First-principles data

Compound	Space group	measured	Method	Formation energy [eV/atom]
LiPaNSe	R3̄m	-	r²SCAN	-1.76
delafossite AgCrO2	R-3m	-	r2SCAN+U	-1.65
LaRhCuSi₂	I4̄m2	-	r²SCAN	-0.80
C₁₆H₁₁FO₄	P1̄	-	r2SCAN+rVV10	-0.27
BaZn₂V₂O₈	R3̄	-	r²SCAN	-2.50
Y₃WAl₃Ge₂	P6̄2m	-	r²SCAN	-0.57
SrCrO₄	P2₁/c	formation enthalpy -1435 kJ/mol (monoclinic)	r²SCAN	-2.55
Pd₈Zn₂Se	Immm	-	r²SCAN	-0.29
CaYbI₄	C2/m	-	r2SCAN+rVV10	-1.80
ScMgZn₂	P6₃/mmc	-	r²SCAN	-0.29
LiTl₂AsBr₆	R3̄	-	r2SCAN+rVV10	-0.90
ScMoAl2	Immm	-	r²SCAN	-0.34